DFT results

Within DFT-HSE06, an isolated sheet of TiZrPtS6 is found to have a calculated E_gap of 1.69 eV.

Within HSE06@PBE, PbSrNa2S4 in #121 is found to have a calculated E_gap of 2.68 eV.

Al4Ag in #187 (biaxially strained by -1% in the (11-20) plane) was studied in revPBE, where its calculated E_gap equals 0.00 eV.

Within vdW-DF-cx, Pb3GeO4 in #8 (under 3 GPa) is found to have a calculated E_gap of 1.21 eV.